Simulation summary

Calculations on NaCl-type SmO (at p = 3 GPa) with GGA-PBE yield an average DOS within approximately ±0.2 eV of the Fermi level of 3.307 states/eV per atom, an average v_F of 0.581 10⁵ m/s, a spin polarization near the Fermi level of 95.46 % and a maximum local spin moment of 5.488 Bohr magnetons.

Calculations on NiAgAsCl (No. 160) (at p = 10 GPa) with GGA-PBEsol yield an average DOS within approximately ±0.2 eV of the Fermi level of 0.528 states/eV per atom and an average v_F of 3.418 10⁵ m/s.